DFT results

Formula & Symmetry & Method & Magnetic moment [μ_B/atom] \\
\hline
AlCH & P4/nmm, #129 & r2SCAN+rVV10 & 0.00 \\
TcP & P-6m2, #187 & r2SCAN & 0.00 \\
Ra3Mg2Hg & P-3m1, #164 & r2SCAN & 0.00 \\
Ca3Mg4Si4 & Immm, #71 & r2SCAN & 0.00 \\
CuZnP & F-43m, #216 & HSE06 & 0.00 \\
omega-Zr & P6/mmm, #191 & r2SCAN & 0.00 \\
NaICl2 & R-3m, #166 & r2SCAN+rVV10 & 0.00 \\
KInBr2 & Pmmn, #59 & vdW-DF-cx & 0.00 \\
LaPtGe & I4_1md, #109 & r2SCAN+rVV10 & 0.00 \\
TiO2 & P-31m, #162 & r2SCAN+rVV10 & 0.00 \\
CaPb3 & Pm-3m, #221 & r2SCAN & 0.00 \\
NaZnNb3O9 & Cc, #9 & r2SCAN & 0.00 \\
RbAg2P4 & I4/mmm, #139 & r2SCAN & 0.00 \\
RhIrBeB2 & P4/nmm, #129 & HSE06 & 0.00 \\
Pt3In2Ga & P6/mmm, #191 & r2SCAN+rVV10 & 0.00 \\
ScTiAl3C4 & P6_3mc, #186 & r2SCAN & 0.00 \\
SrBe2Ge2 & P4/nmm, #129 & r2SCAN & 0.00 \\
NaAlF4 & R-3m, #166 & r2SCAN & 0.00 \\
LiCuAl & P3m1 & r2SCAN & 0.00 \\
KY2CuS4 & Cmcm & r2SCAN+rVV10 & 0.00 \\
Hf4ZnP & I422, #97 & r2SCAN & 0.00 \\
CsIBr & I4/mmm, #139 & r2SCAN+rVV10 & 0.00 \\
BaGaSbO & Pmc2_1, #26 & r2SCAN & 0.00 \\
Pd2As & Fm-3m, #225 & r2SCAN & 0.00 \\